Calculated properties

Ga interstitial in a-InGaZnO4, Fermi level at mid-gap / DFT (r2SCAN) (remark: not checked against measurements; a learned potential made the glass) / stable charge state q 3 e